formula  case  functional  remark  result
one O atom on free-standing graphene with a divacancy whose 4 rim atoms each carry one H  at the transition state for passing through  r²SCAN+rVV10  -  distance from the centre plane of the sheet 0.92 Å; net atomic charge of O from Bader analysis -1.01 e; on-site magnetic moment of O within the PAW radius 0.00 Bohr magnetons; minimum interatomic distance d_min between guest oxygen and the sheet's carbon 1.38 Å; maximum atomic displacement Δr_max within the membrane 1.13 Å; sheet distortion energy ΔE_dist 2.09 eV
isolated Ca atom on a suspended pristine 1T-ZrS₂ monolayer  as adsorbed  r²SCAN+rVV10  this method missed its lab check  absolute out-of-plane displacement from the sheet mid-plane 3.01 Å
single Zr atom on suspended 1H-MoS₂ monolayer with a 21.8° 5-7 tilt grain boundary having Mo-Mo bonds  at the energy maximum along the penetration reaction coordinate  r²SCAN+rVV10  -  absolute out-of-plane displacement from the sheet mid-plane 0.47 Å; net atomic charge of Zr from Bader analysis 1.65 e; Hirshfeld-partitioned spin magnetization on Zr 0.13 Bohr magnetons; total magnetic moment 0.0 Bohr magnetons; r_min(Zr–S) 2.48 Å; r_min(Zr–Mo) 2.63 Å
one Si atom on free-standing pristine graphene  at the transition state for passing through  r²SCAN+rVV10  bonds of the sheet break open  distance from the centre plane of the sheet 1.28 Å; net atomic charge of Si from Bader analysis 1.95 e; on-site magnetic moment of Si within the PAW radius 0.18 Bohr magnetons; minimum interatomic distance d_min between guest silicon and the sheet's carbon 1.82 Å; maximum atomic displacement Δr_max within the membrane 1.89 Å; sheet distortion energy ΔE_dist 12.91 eV